Calculated properties

r2SCAN+rVV10 predicts that Pm-3m SrTiO3(100) on Fm-3m YN(100) has an interfacial work of separation of 1.32 J/m2, a shortest interatomic distance across the interface of 2.00 Å and an interfacial dipole shift of 1.49 eV.
r2SCAN+rVV10 predicts that Pd4S(001) [P-42_1c] grown on Ti5Si3(10-10) [P6_3/mcm] has an interfacial work of separation of 5.01 J/m2, a shortest interatomic distance across the interface of 2.29 Å and a work function difference (Pd4S minus Ti5Si3) of 1.03 eV.
r2SCAN+rVV10 predicts that P63/mmc BaAgSb(0001) on R-3m LiCoO2(0001) has an interfacial work of separation of 1.13 J/m2, a shortest interatomic distance across the interface of 2.62 Å and an interfacial dipole shift of 0.33 eV.
r2SCAN+rVV10 gives Rh(110) [Fm-3m] grown on SiC(110) [F-43m] (remark: this method failed a lab check: work of separation) an interfacial work of separation of 3.86 J/m2.
r2SCAN+rVV10 predicts that PtCoO2(01-12) [R-3m] grown on Mg(0001) [P6_3/mmc] has an interfacial work of separation of 2.58 J/m2, a shortest interatomic distance across the interface of 2.02 Å and a work function difference (PtCoO2 minus Mg) of 1.21 eV.
r2SCAN+rVV10 predicts that R-3m Sb(0001) on P6/mmm LaZn5(10-10) has an interfacial work of separation of 1.49 J/m2, a shortest interatomic distance across the interface of 2.50 Å and a work function difference (Sb minus LaZn5) of -0.04 eV.
r2SCAN+rVV10 predicts that Sn(100) on ThO2(111) (fluorite structure) (remark: this method failed a lab check: a work of adhesion's change between two substrates) has an interfacial work of separation of 0.54 J/m2, a metal–substrate work of adhesion W_a (not exceeding 2σ_metal) of 0.54 J/m2 and a contact angle of 95 deg.
r2SCAN+rVV10 gives C(0001) [P6_3/mmc] grown on SrZn2P2(0001) [P-3m1] (remark: this method failed a lab check: work of separation) an interfacial work of separation of 0.38 J/m2.